Computed values

Q: What does HSE06 give for a neutral Na-on-Tl antisite (next to 4 K, 2 Na and 6 Tl) in K8Na3Tl13 (space group R-3m) (24-atom cell)?
A: The DOS within ~0.4 eV of E_F is 0.348 states/eV per atom.

Q: What does SCAN+rVV10 give for a Ge-on-In substitution (GeIn) in rhombohedral Ni3InSnS2 (space group R-3m) (sublattice concentration 1/4)?
A: The DOS within ~0.4 eV of E_F is 0.463 states/eV per atom.

Task: estimate the HSE06 result for a neutral Au-site vacancy (VAu) in tetragonal FeRh4AuGa2 (space group P4/mmm) (32-atom supercell).
Answer: DOS within ~0.4 eV of E_F 0.350 states/eV per atom, spin polarization around the Fermi energy -18.50 %, total spin magnetic moment of the cell 21.68 μ_B and highest spin magnetic moment among all atomic sites 3.640 μ_B

Q: What does HSE06 give for a Ge-on-Al substitution (Ge_{Al}) in hexagonal MgV4AlC2 (space group P-6m2) (sublattice concentration 1/4)?
A: The DOS within ~0.4 eV of E_F is 0.437 states/eV per atom.